Task: estimate the HSE06 (relaxed in HSE06) result for an interstitial H atom in amorphous InGaSnZnO of composition In:Ga:Sn:Zn = 2:1:1:2 (17 sampled electron trap sites, E_F at the CBM) (remark: a learned potential made the glass; not checked against measurements).
Answer: fraction of sites for which q = +1 is the stable charge state 100 %